Within r2SCAN, NZP-type cesium zirconium phosphate is found to have an electronic dielectric permittivity ε_el (r2SCAN meta-GGA) of 2.99.